amorphous InGaZnO4 with a low mass density of 4.75 g cm⁻³, O atom (bonded to 1 In and 2 Zn; 3.35 Å from the defect) at interstitial H (charge +1; as a hydroxyl; nearest metals Ga at 2.4 Å, Zn at 2.5 Å, Zn at 2.7 Å, Zn at 2.7 Å and Zn at 3.2 Å) | r2SCAN (remark: such values missed their lab check; a learned potential made the glass) | ¹⁷O quadrupolar coupling constant C_Q: 4.71 MHz | quadrupolar asymmetry: 0.38